When Pm-3m ScPd3(100) on I-4 Cu2ZnSnSe4(100) is calculated with r²SCAN+rVV10, the shortest distance across is 2.42 Å and the interface dipole is -0.09 eV.
We ran r²SCAN+rVV10 on Ba4As2O (001) covered by Fe (110) and found that its shortest distance across is 2.59 Å and its interface dipole is 2.81 eV.
When Cmc21 MoP2(010) on Pnma CaSc2O4(101) is calculated with r²SCAN+rVV10, the shortest distance across is 2.05 Å and the interface dipole is 1.77 eV.
We ran r²SCAN+rVV10 on La2Zr2O7 (110) covered by ZrIr3 (110) and found that its shortest distance across is 2.05 Å and its interface dipole is 0.81 eV.
When BiF3 (010) covered by TiW (100) [bcc (100)] is calculated with r²SCAN+rVV10, the shortest distance across is 1.99 Å and the interface dipole is -0.97 eV.
When AgGaTe2 (110) covered by WSi2 (101) is calculated with r²SCAN+rVV10, the shortest distance across is 2.47 Å and the interface dipole is 0.83 eV.
When Cs2S3 (110) covered by Ti9Se2 (100) is calculated with r²SCAN+rVV10, the shortest distance across is 2.37 Å and the interface dipole is 0.93 eV.
When orthorhombic BaTiO3 (100) covered by ZrN (100) is calculated with r²SCAN+rVV10, the shortest distance across is 2.08 Å and the interface dipole is -2.09 eV.